DFT results

Q: What does optB88-vdW give for SnCSi10 [C222] (remark: doubtful: it includes the strain energy of another functional's geometry)?
A: The mixing enthalpy with respect to I-4m2 CSi5 and I-4m2 SnSi5 is -23.00 meV per atom.